Crystal; System; Functional; Remark; Result
reaction cyclo[C(C)CCHCHCH]* → CCHCHCHCC* on Al/Sc-terminated Al3Sc(111); -; rev-vdW-DF2; this method missed its lab check; E_TS − E_IS, with the adsorbed reactant as initial state 0.74 eV
a free-standing (100) film of 6 cation layers cut from antipolar orthorhombic (Pbca) HfO2; indexed on a 10.0 × 5.2 × 5.0 Å cell, with 4 H2O taken up on each face per 26 Å² cell; r²SCAN+rVV10; "not checked against measurements; some molecules are loosely bound and turn easily; sensitive to the arrangement of H"; "abs(E_vac(top face) − E_vac(bottom face)) 0.01 eV; ionisation potential shift relative to the clean slab (measured from the bulk valence band maximum, averaged over the two faces) -0.03 eV"
gas-phase reaction BH2(NiPr2) → BH3 + iPrN=CMe2; -; ωB97M(2)//PBE0-D3(BJ); not checked against measurements; ΔH_rxn at 298 K 230.9 kJ/mol
an isolated pair of neutral Cl and Co atoms; lowest electronic state found, head-on collision, by centre-of-mass energy; scalar-relativistic ωB97M-V; not checked against measurements; "r_min at 1 eV 1.565 angstrom; r_min at 3 eV 1.499 angstrom; r_min at 10 eV 1.349 angstrom; r_min at 30 eV 1.142 angstrom; r_min at 100 eV 0.885 angstrom; r_min at 300 eV 0.687 angstrom"
gas-phase dissociation InMe2(NH3) → InMe(NH3) + CH3; -; CCSD(T)//ωB97X-D3(BJ); not checked against measurements; bond strength (BDE, 0 K) 1.23 eV
non-crystalline InGaZnO4 formed by cooling at 270 kelvin per picosecond; Zn atom (bonded to 4 O at 1.93 to 2.04 Å), defect-free, quenched sample 1; LAK on r²SCAN geometries; "such values missed their lab check; a learned potential made the glass"; C_Q (e²qQ/h) of ⁶⁷Zn -23.2 MHz
germanium atom replacing molybdenum in a free-standing 2H-MoS2 monolayer; -; rev-vdW-DF2; such values missed their lab check; "(+/0) thermodynamic transition level above the valence band edge -0.02 eV; (+/0) thermodynamic transition level below the conduction band edge 1.74 eV; Fermi-level position of the +1/0 charge-state transition, with the vacuum level as zero -6.18 eV; (0/-) thermodynamic transition level above the valence band edge 0.89 eV; (0/-) thermodynamic transition level below the conduction band edge 0.83 eV; Fermi-level position of the 0/-1 charge-state transition, with the vacuum level as zero -5.27 eV"
bare W(110); "reaction Hf(NO3)4 → HfN4O12* (with its ring open) at a full inhibitor layer of bis(dimethylamino)dimethylsilane (bound by SiMe2(NMe2)2 → SiC4H12N* + C2H6N*; 1.3 per nm²), 1.48 nm² cell"; rev-vdW-DF2//r²SCAN+rVV10; "not checked against measurements; a product has no bond to the surface, and might desorb; other bonds change too"; final-state energy with products adsorbed, relative to reactants at infinite separation -9.56 eV
wurtzite AlN with 16.7% In on the cation sublattice; (0001) film at +2% biaxial strain, one quasi-random Al40In8N48 cell; r2SCAN; not checked against measurements; "κ_⊥ (static, perpendicular to c, fixed strain) 8.87; ε_∥(0) for E ∥ c at fixed strain 10.23"
Al2O3 on In-terminated InAs(001); mean line of the regular O atoms inside the amorphous Al2O3 in a stack; r²SCAN ΔSCF on HSE06 geometries; one small model of the interface; O 1s binding energy relative to the InAs VBM, calibrated to one measured peak 530.74 eV
Ir(111)/Nb(110)/Ir(111) heterostructure (fcc/bcc/fcc, 4 atomic planes of Nb); listed from the bottom up, matched at 6:5:6 surface cells, strained by up to 0.8%, each crystal's close-packed rows turned from the last one's by 19° then 19°, the two leads aligned; r2SCAN; an idealized interface; "Nb–Ir interlayer distance (Ir on top) 2.31 angstrom; shortest interatomic distance between the Nb layer and the Ir above it 2.51 angstrom"
NiAl(110) + 13.0 N/nm² (adsorbed on the bare surface); removal of one surface atom as Ni(g), 0.92 nm² cell; r²SCAN+rVV10; "not checked against measurements; a rebuilt layer, which a real surface needn't reach; an upper bound"; lowest removal energy found among the sites, with any ligands supplied by the surface 4.93 eV